Calculated properties

compound, symmetry, case, method, remark, M_tot per cell [Bohr magnetons], largest atomic spin magnetic moment [Bohr magnetons]
indium antimonide, P3m1, "neutral indium vacancy (V_{In}), 36-atom cell", PBE+D3(BJ), "doubtful: the moment doesn't fit the electron count, so bands are partly filled on this k-mesh", 0.505, 0.068
GaAl2N3, P3m1, "neutral nitrogen vacancy (V_{N}) (next to 1 Al and 3 Ga), 24-atom cell", PBE+D3(BJ), doubtful, 0.124, 0.016
ordered Ga0.75Al0.25N, Pm, "cadmium dopant on a gallium site (Cd_{Ga}) (site 2 of 3), 1 in 12", DFT-LDA, doubtful, 0.006, 0.001
WTiS2Te2, P-6m2, "neutral tungsten antisite on the titanium site (W_{Ti}), 24-atom cell", PBE+D3(BJ), -, 2.247, 0.597